r²SCAN+rVV10//rev-vdW-DF2 gives the decomposition of surface-bound COOH to surface-bound CO and OH on silicon-terminated NbSi2(10-12) (remark: not checked against measurements) a ΔE_rxn (species adsorbed separately) of -1.17 eV.

optB88-vdW//r²SCAN+rVV10 gives the reaction [C2F3O2]* + Mo(CO)6 → [C2F3O2]Mo(CO)5* + CO at a full inhibitor layer of CF3COOH (bound by CF3COOH + OH* → C2O2F3* + H2O; 3.6 per nm²) on non-crystalline Al2O3 with 7.2 surface OH groups per square nanometer (1.11 nm² cell) (remark: not checked against measurements; one patch of a glass that a learned potential made; the slab has a lower form) a ΔE_rxn (separated reactants → adsorbed products) of 0.29 eV.

r²SCAN+rVV10 predicts that the reaction O-SiH(NMe2)2* + NH2 → O-Si(NMe2)2* + NH3 (hydrogen abstraction by a radical; following O-H* + SiH(NMe2)3 → O-SiH(NMe2)2* + HNMe2; the grafted Si is bonded to one O of the surface) on (101)-oriented alpha-cristobalite SiO2 with a silanol number of 4.9 OH/nm2 (all single silanols) (1.63 nm² cell) (remark: not checked against measurements) has an overall reaction energy ΔE (isolated reactants → isolated products) of -0.68 eV, a relative energy of the adsorbed product state before desorption (separated reactants = 0) of -1.26 eV and a desorption energy of the gaseous byproduct of 0.59 eV.

RPBE//rev-vdW-DF2 gives Co–CH3C(O)CHC(CH2)O bond cleavage, Co(CH3C(O)CHC(CH2)O)* → Co* + CH3C(O)CHC(CH2)O*, on Co/Si-terminated CoSi (100) (remark: this method puts whole depositions too far uphill) a ΔE_rxn (species adsorbed separately) of 0.42 eV.

optB88-vdW//rev-vdW-DF2 predicts that the surface reaction TiI* → Ti* + I* on the Si/Ti-terminated Ti5Si3(0001) surface (remark: this method puts whole depositions too far uphill; the program warned about an electronic state) has a ΔE_rxn (species adsorbed separately) of -0.36 eV.

HSE06-D3(BJ)//r²SCAN+rVV10 predicts that the reaction O-[C3H9Si]* + Hf(MeCp)2Me(OMe) → O-Hf(MeCp)2(OMe)* + [C3H9Si]Me (Hf(MeCp)2Me(OMe) = methoxo(methyl)bis(methylcyclopentadienyl)hafnium) at a full inhibitor layer of (dimethylamino)trimethylsilane (bound by SiMe3(NMe2) + H* → SiC3H9* + C2H7N; 2.5 per nm²) on amorphous HfO2 with 6.7 OH per nm² (1.19 nm² cell) (remark: not checked against measurements; one patch of a glass that a learned potential made) has a ΔE_rxn (separated reactants → adsorbed products) of -0.53 eV and an overall reaction energy, separated reactants to separated products of -0.48 eV.

rev-vdW-DF2//r²SCAN+rVV10 gives the reaction Ru(tmm)(CO)3 → Ru(tmm)(CO)2* + CO (Ru(tmm)(CO)3 = tricarbonyl(trimethylenemethane)ruthenium) on amorphous WO3 with 4.1 OH per nm² (a model of tungsten's native oxide) (1.46 nm² cell) (remark: not checked against measurements; one patch of a glass that a learned potential made) a ΔE_rxn (separated reactants → adsorbed products) of 0.72 eV, an overall reaction energy, separated reactants to separated products of 0.80 eV and a desorption energy E_des of the gas-phase product of 0.08 eV.

rev-vdW-DF2 predicts that direct dissociation of CN* to adsorbed C and adsorbed N over W(110) (remark: not checked against measurements) has a ΔE_rxn (species adsorbed separately) of -0.63 eV.